Simulation summary

| compound | space group | system | functional | result |
|---|---|---|---|---|
| trigonal HfTiSe₂Te₂ | No. 156 | I_Te (site 2 of 4), 1 in 12 | vdW-DF3-opt2 | density of states within about 0.4 eV of the Fermi level 0.462 states/eV per atom |
| tetragonal MgV₂Pd₉ | No. 123 | neutral Vac_Mg, 48-atom cell | DFT (r2SCAN) | density of states within about 0.4 eV of the Fermi level 0.932 states/eV per atom; spin polarisation near the Fermi level 34.13 %; net spin moment of the cell 9.242 μB; largest spin moment on one atom 1.579 μB |
| orthorhombic CrAs₂ | No. 36 | - | PBEsol+DMFT | largest lasting moment of a d shell in the paramagnet 0.474 μB; largest instantaneous moment of a d shell 2.029 μB; mass enhancement of the quasiparticles 1.540 |
| tetragonal Co₂PdCuO | No. 123 | - | LDA (VWN) | theoretical band gap 0.00 eV |